First-principles data

rhombohedral Co₇RuTa₃Ti (space group R3m), iron replacing ruthenium, 1 in 4 | DFT-r2SCAN | density of states within about 0.4 eV of the Fermi energy 1.050 states/eV per atom | spin polarisation in the vicinity of the Fermi level -6.02 % | maximum local spin moment 2.382 Bohr magnetons
monoclinic Ag₂CoCu (space group Cm), gold replacing copper, 1 in 9 | r2SCAN+rVV10 | density of states within about 0.4 eV of the Fermi energy 0.437 states/eV per atom | spin polarisation in the vicinity of the Fermi level -36.65 % | net spin magnetisation per cell 17.13 Bohr magnetons | maximum local spin moment 2.071 Bohr magnetons
tetragonal CuMgPd₂ (space group P4/mmm) | mBEEF | density of states within about 0.4 eV of the Fermi energy 0.253 states/eV per atom
hexagonal Ba₂CuZn (space group P6₃/mmc), cadmium replacing copper, 1 in 8 | GAM | density of states within about 0.4 eV of the Fermi energy 0.928 states/eV per atom
tetragonal AgZr₂ (space group I4/mmm), indium replacing silver, 20% In | DFT (LDA) | density of states within about 0.4 eV of the Fermi energy 0.897 states/eV per atom
hexagonal AlCNbZr (space group P6̄m2), neutral vacancy on the carbon sublattice, 32-atom cell | DFT-PBEsol | density of states within about 0.4 eV of the Fermi energy 0.501 states/eV per atom
L12 Rh₃Ti, copper replacing rhodium, 16.7% Cu | SG4 | density of states within about 0.4 eV of the Fermi energy 0.838 states/eV per atom
ThPt4Ge12 (space group Im-3), Au substituting for Pt, 1 in 8 | r2SCAN+SOC | density of states within about 0.4 eV of the Fermi energy 0.408 states/eV per atom
NiAs-type aluminum arsenide, gallium replacing aluminum, 1 in 24 | DFT-PBEsol | density of states within about 0.4 eV of the Fermi energy 0.250 states/eV per atom
cubic CuGaGe (space group F4̄3m), cadmium replacing gallium, 1 in 8 | DFT-PBEsol | density of states within about 0.4 eV of the Fermi energy 0.346 states/eV per atom
orthorhombic Ga₃Sc₄Si (space group Pmm2), antimony replacing silicon, 1 in 4 | TASK | density of states within about 0.4 eV of the Fermi energy 0.585 states/eV per atom
tetragonal AsCa₂NZn (space group P4/mmm), antimony replacing arsenic, 1 in 6 | r2SCAN+SOC | density of states within about 0.4 eV of the Fermi energy 0.095 states/eV per atom